Calculated properties

GGA-PBEsol predicts that the Co-Ag-In-Sn compound Co₄Ag₃In₃Sn₂ (R3m) (remark: not the ground state) has a formation energy from the elements of 0.24 eV/atom.

r2SCAN+rVV10 gives the Mg-Cr-Rh-Ga compound MgCrRh₄Ga₂ (P4/mmm) a formation energy from the elements of -0.63 eV/atom.

TM gives the Ti-Co-Pt compound TiCo₅Pt₄ (P4/mmm) (remark: doubtful: it includes the strain energy of another functional's geometry) a formation energy from the elements of -0.06 eV/atom.

GGA-PBEsol gives the calcium aluminum arsenide CaAl₂As₂ (R-3m) a formation energy from the elements of -0.66 eV/atom.